{"compound": "PbLi2Sn", "space_group": "Fm-3m", "system": "+4.5% [110]/[001] shear strain", "method": "MACE-MPA-0 (machine-learned potential)", "lowest zone-centre optic mode frequency (negative when imaginary) [cm^-1]": 44.22}
{"compound": "MnCoPtPd", "space_group": "Pmmm", "method": "revPBE", "D(E) averaged from about 0.2 eV below to about 0.2 eV above EF [states/eV per atom]": 1.092, "Fermi velocity averaged over the Fermi surface [10⁵ m/s]": 2.808, "spin polarisation of the electronic states near the Fermi level [%]": -23.02, "highest spin moment of any atom [μB]": 3.403}
{"compound": "HfZr2TiO8", "space_group": "Cm", "system": "[100] axis strained uniaxially by +1.5%", "method": "DFT-PBE", "longest O–X distance (X = first-shell neighbor) [Å]": 2.265, "average Poisson strain [%]": -0.546}
{"compound": "CSi2", "space_group": "P3m1", "method": "DFT-PBEsol", "density ρ [g/cm³]": 2.993, "mean NN distance [Å]": 1.965, "cell length a [Å]": 3.181, "length of lattice vector c [Å]": 17.27, "mean bond length between the C site and its 4 nearest neighbours [Å]": 1.923}
{"compound": "BaTaSbO6", "space_group": "F-43m", "method": "MACE-MPA-0+D3(BJ) (machine-learned potential)", "formation energy from the elements [eV/atom]": -2.54}
{"compound": "ZnAl2", "space_group": "I4/mmm", "system": "under 4 GPa pressure", "method": "revPBE", "D(E) averaged from about 0.2 eV below to about 0.2 eV above EF [states/eV per atom]": 0.366, "Fermi velocity averaged over the Fermi surface [10⁵ m/s]": 12.80}
{"compound": "Na4AuBiS4", "space_group": "C2/m", "method": "DFT-PBEsol", "D(E) averaged from about 0.2 eV below to about 0.2 eV above EF [states/eV per atom]": 0.410}
{"compound": "ordered Rb0.5K0.5Cu", "space_group": "Fm-3m", "system": "under 2 GPa pressure", "method": "LDA (VWN)", "D(E) averaged from about 0.2 eV below to about 0.2 eV above EF [states/eV per atom]": 0.103}
{"compound": "Cu2NBr", "space_group": "C2", "method": "PBE+D3", "remark": "doubtful", "D(E) averaged from about 0.2 eV below to about 0.2 eV above EF [states/eV per atom]": 0.242}
{"compound": "TaVCr2Co2", "space_group": "Amm2", "method": "DFT-PBE", "highest spin moment of any atom [μB]": 0.000}
{"compound": "InGa2Al3P6", "space_group": "Pm", "method": "MACE-MPA-0 (machine-learned potential)", "Voigt–Reuss–Hill shear modulus [GPa]": 41.14, "E_VRH [GPa]": 106.5, "Poisson's ratio (Voigt–Reuss–Hill average)": 0.294, "hardness (Vickers, empirical estimate) [GPa]": 6.212, "polycrystalline P-wave velocity [km s⁻¹]": 6.522, "transverse wave speed cT in a polycrystalline solid [km s⁻¹]": 3.522}
{"compound": "CuAl5S8 thiospinel", "method": "PBE0", "calculated Eg^dir [eV]": 3.276}